Computed values

When a Si dangling bond (backed by two Ge and one Si) with added Cl near the interface of HfO2/SiO2 on Si0.75Ge0.25(001) strained to Si (0.6 Å into the Si0.75Ge0.25 from interface 4, the lower (001) face of Si0.75Ge0.25 against SiO2) is calculated with HISS (remark: one site in one model; shallow levels aren't counted; a lower structure may be missing), the stable charge across the gap of Si0.75Ge0.25 is 0.00 e.
We ran DFT-r2SCAN on a Si dangling bond bonded to two Si atoms and one Ge atom near the SiO2/strained Si0.75Ge0.25(110) interface, Si0.75Ge0.25 at the in-plane lattice constant of Si (0.9 Å into the Si0.75Ge0.25 from interface 2) (remark: one site in one model; shallow levels aren't counted) and found that its stable charge across the gap of Si0.75Ge0.25 is 0.00 e.